We ran AM05 on Sc2Mn2CoAl (space group C2/m, #12) (remark: doubtful: it includes the strain energy of another functional's geometry) and found that its Sc2Mn3Al–Sc2Co3Al mixing energy (R-3m endmembers as reference) is 16.40 meV per atom.